Calculated properties

a rhombohedral Mg₂Zn₃S₂Te₃(112̄0) slab (space group R3m) (8.4 Å film) was studied in r2SCAN meta-GGA, where its surface energy equals 0.30 J/m2.
Ag at the Cd position in rhombohedral cadmium metastannate (space group R32) (1 in 6) was studied in r2SCAN meta-GGA, where its lattice constant a equals 5.581 Å, its lattice constant c equals 14.44 Å, its mean distance from the doped site to its 6 nearest neighbours equals 2.344 Å and its change in volume per atom equals -0.116 %.
an orthorhombic InGa₂P₂Sb(010) slab (space group Imm2) (10.3 Å film) was studied in DFT (PBEsol) (remark: doubtful: the gap is so narrow that the bands may be crossed or inverted), where its calculated smallest direct gap equals 0.220 eV.
Within HSE06 hybrid DFT, orthorhombic Ta₅Au intermetallic (space group Cmmm) is found to have a density of states within about 0.2 eV of the Fermi level of 0.731 states/eV per atom.
Within DFT-LDA, Al substituting for Sn in SnGeO2 (space group P4/nmm) (1 in 8) (remark: doubtful: the moment doesn't fit the electron count, so bands are partly filled on this k-mesh) is found to have a calculated widest gap near the Fermi level of 0.497 eV and a calculated gap between filled and empty levels of 0.000 eV.
A neutral Ga monovacancy (site 4 of 4) in trigonal Ga₂BP₃ (space group P3m1) (48-atom cell) was studied in HSE06 hybrid DFT (remark: doubtful: the moment doesn't fit the electron count, so bands are partly filled on this k-mesh), where its calculated widest gap near the Fermi level equals 0.528 eV, its calculated gap between filled and empty levels equals 0.000 eV, its net spin moment of the cell equals 1.5 μB and its largest spin moment on one atom equals 0.360 μB.
The (010) surface plane of orthorhombic ruthenium iridium oxide (RuIrO₄) (space group Cmmm) (9.5 Å film) was studied in r2SCAN meta-GGA, where its surface energy equals 1.59 J/m2.
Ba4Zn3F14 (space group P-62m) was studied in SevenNet-0+D3(BJ) (machine-learned potential), where its bulk modulus equals 63 GPa.
monoclinic Co₂Os₂Ga intermetallic (space group Cm) was studied in r2SCAN meta-GGA, where its energy of formation equals 0.19 eV/atom.
orthorhombic Fe₃Ni₂Pd₃ intermetallic (space group Cmmm) was studied in WC, where its density of states within about 0.4 eV of the Fermi level equals 0.802 states/eV per atom, its spin polarisation near the Fermi level equals -56.89 % and its largest spin moment on one atom equals 2.984 μB.
The (110) surface plane of tetragonal SrCa₂Zn₃ intermetallic (space group P4/mmm) (5.2 Å film) was studied in r²SCAN+rVV10, where its density of states within about 0.2 eV of the Fermi level equals 0.679 states/eV per atom.
Within DFT (PBEsol), CrMn5 (space group Amm2) is found to have an energy of formation of 0.05 eV/atom.
Within r2SCAN meta-GGA, Au at the Ag position in cubic ZrNi₄Ag intermetallic (space group F4̄3m) (1 in 4) is found to have a density of states within about 0.4 eV of the Fermi level of 0.689 states/eV per atom.
Within AM05, tetragonal KHBr₂ (space group I4/mcm) is found to have a volume of 29.1 Å³/atom.
Within optB88-vdW, the (001) surface of Y2PdGe (space group P21/m) (14.5 Å film) (remark: doubtful: it includes the strain energy of another functional's geometry) is found to have a surface energy of 1.36 J/m2.
Within r2SCAN meta-GGA, Au at the Ag position in rhombohedral Sr₄Ag intermetallic (space group R3̄m) (1 in 7) is found to have a substitution energy of -1.36 eV.